We ran HSE06@PBE on Sr2BaO3 (10-10) (space group P-3m1) (film 6.4 angstroms in thickness) and found that its conduction band minimum below the vacuum level is 1.1 eV.
We ran DFT (PBE) on Co substituting for Fe in FePd (space group R-3m) (1 in 16) and found that its substitution energy E_sub is 0.0 eV.
When a (001) film of Co2MoB4 (≈12 Å thick, Co → Ru substitution at the outermost Co sites) is calculated with WC, the work function φ is 5.1 eV.
When a sheet of B6P5N is calculated with MACE-MPA-0+D3(BJ) (machine-learned potential), the average two-dimensional elastic modulus E2D is 99.66 N/m.
When a neutral Pt monovacancy (next to 3 S and 3 Se) in Pt2Sn2SSe7 (space group P3m1) (36-atom host supercell) is calculated with PBE+D3(BJ), the electronic density of states near the Fermi level (within about 0.4 eV) is 0.328 states/eV per atom.
When epsilon-SnCu3 (1 0 0) (space group Pmmn) (film 8.5 angstroms in thickness) is calculated with DFT (PBEsol), the work function φ is 4.7 eV.
We ran PET-OMat-S (machine-learned potential) on Cu3Au-type Ni3Mn (1 1 1) (film 8.1 angstroms in thickness) and found that its γ_surf is 2.1 J m-2.
We ran PBE+D3(BJ) on a neutral Se vacancy (site 3 of 4) in NbW3S4Se4 (space group P3m1) (36-atom cell, from the pure elements) and found that its ΔEf is 3.2 eV.
When PtNiGeSi (space group P21/m) is calculated with MACE-MPA-0 (machine-learned potential), the Hill-averaged shear modulus GH is 56.88 GPa, the Hill-averaged Young's modulus is 151.0 GPa, the isotropic Poisson ratio (VRH) is 0.328, the vL (polycrystal) is 4.685 km/s, the transverse sound velocity vt of the polycrystalline aggregate is 2.372 km/s and the θD^el is 324.2 K.
When Ga on the Zn site in Al4ZnPd (space group I222) ((100)-oriented, in-plane biaxial strain of -1.2%, 1 of 4 sites doped) is calculated with DFT (PBE), the unit-cell parameter a is 4.961 Å, the unit cell dimension b is 6.162 Å, the cell parameter along the c axis is 6.314 Å, the average bond length at the dopant site (10 nearest neighbors) is 2.665 Å and the volume change per atom is 0.265 %.
When Zn on the In site in hexagonal GaInO3 (space group P63/mmc) (1 out of 6) is calculated with DFT-LDA, the substitution energy E_sub is 2.6 eV.
When the (10-10) facet of quartz (silicon(IV) oxide) (space group P3221) (film 11.4 angstroms in thickness) is calculated with HSE06 hybrid DFT (remark: doubtful: the cell's symmetry or starting geometry may have kept it from a lower structure), the valence band maximum below the vacuum level is 8.5 eV. Experimentally, SiO2 (amorphous) has an ionisation energy of 9.4 eV.
We ran PBE+D3(BJ) on a neutral S antisite on the Mo site in TaMo2NbS8 (space group P-6m2) (36-atom host supercell) and found that its mean outward displacement of first-shell atoms from the defect site is 0.073 Å and its maximum change in position of a host atom is 0.126 Å.
When the (100) surface of Mg3NP (space group Pnma) (11.8 Å film) is calculated with PET-OMAD-S (machine-learned potential), the γ_surf is 1.1 J m-2.
We ran HSE03 on C2Si (11-20) (space group P3m1) (film 4.4 angstroms in thickness) and found that its calculated energy band gap is 0.4 eV.
We ran DFT (PBE) on a neutral Se monovacancy (2-fold site) in FeCsSe2 (space group Immm) (32-atom host supercell) (remark: doubtful: the average over energy may be far from the value at the Fermi level itself, and can even change the other way) and found that its spin polarization P close to the Fermi level is 27.49 %.
When NaKSe (1 1 0) (space group F-43m) (film 12.9 angstroms in thickness) is calculated with DFT (PBEsol), the γ_surf is 0.2 J m-2.
We ran r2SCAN meta-GGA on 1T-nickel ditelluride (space group P-3m1) and found that its electronic density of states near the Fermi level (within about 0.2 eV) is 0.517 states/eV per atom and its ⟨vF⟩ is 5.711 10⁵ m/s.
When a (0001) film of Ru (about 11 Å thick) is calculated with optB88-vdW, the work function φ is 5.2 eV.
We ran PET-MAD-S 1.6 (machine-learned potential) on Al3Ga3P2As4 (space group P3m1) and found that its bulk modulus K is 71 GPa.
We ran PBE+D3(BJ) on MnZnPCl (space group R3m) (remark: not the ground state) and found that its atomic volume is 22 Å^3/atom.
We ran r2SCAN meta-GGA on Hf on the Sc site in hexagonal Laves phase Os2Sc (1 out of 12) and found that its unit-cell parameter a is 5.172 Å, its cell parameter along the c axis is 8.570 Å, its average bond length at the dopant site (16 nearest neighbors) is 3.075 Å and its volume change per atom is -0.026 %.
We ran PET-MAD-S 1.6+D3(BJ) (machine-learned potential) on Cs2HI (space group P4/mbm) and found that its formation energy per atom is -1.1 eV atom⁻¹.
When GeSiO4 (space group P21/c) is calculated with r2SCAN meta-GGA, the calculated largest spacing between adjacent energy levels near the Fermi level is 3.639 eV and the calculated HOMO-LUMO gap is 3.639 eV.